Calculated properties

formula; symmetry; functional; result
TaGaF6; Fm-3m, no. 225; r2SCAN meta-GGA; "mean Bader basin volume (Ga) 24.3 Å³; mean Bader basin volume (Ta) 8.7 Å³; mean Bader basin volume (F) 17.2 Å³"
Hf3CoC; Cmcm; r2SCAN meta-GGA; "mean Bader basin volume (Hf) 14.8 Å³; mean Bader basin volume (Co) 21.5 Å³; mean Bader basin volume (C) 14.0 Å³"
C15H15Cl2N5OPd; P-1; r2SCAN+rVV10; "mean Bader basin volume (Pd) 17.9 Å³; mean Bader basin volume (C) 9.7 Å³; mean Bader basin volume (O) 17.5 Å³; mean Bader basin volume (N) 14.7 Å³; mean Bader basin volume (H) 5.8 Å³; mean Bader basin volume (Cl) 30.7 Å³"
Cu2SeCl2; C2/c, no. 15; r2SCAN meta-GGA; "mean Bader basin volume (Cu) 12.3 Å³; mean Bader basin volume (Se) 24.3 Å³; mean Bader basin volume (Cl) 24.0 Å³"